DFT results

beryllium-doped P6₃mc GaN with 2.08% substitution on the gallium sublattice (9.2×10²⁰ dopant atoms/cm³), neutral dopants on a regular lattice, r2SCAN cell of the dopant-free crystal, SOC off
functional: LAK on r2SCAN geometries
remark: not checked against measurements
band velocity relative to the undoped band's (corrected for the array's band folding, at the Fermi surface): 0.98
spectral weight kept by the unfolded band (at the Fermi surface): 94 %
share of the band on Be (at the Fermi surface): 0.5 %
share of the band on the replaced atom before doping (at the Fermi surface): 0.5 %

bare Ru(0001) slab, Cl atom (in Cl2Si; bonded to Si, and to Ru of the surface) of reacted SiHCl3 (split into Cl2Si (on Ru), H (on Ru) and Cl (on Ru)), adsorption density 0.99 nm⁻²
functional: PBEsol ΔSCF on r2SCAN+rVV10 geometries
remark: its lab check passed, but had no case like this; other products may be lower
core-level Cl 2p3/2 binding energy (from the Fermi level, calibrated to one measured line): 198.81 eV